Calculated properties

Q: What does r²SCAN give for the Zr$_{2}$Ir (3 0 1) surface (I4/mcm, no. 140)?
A: The surface energy is 2.04 J/m².